- InBN<sub>2</sub> [P3m1, no. 156]: rMS-RPBEl volume 10.7 Å³/atom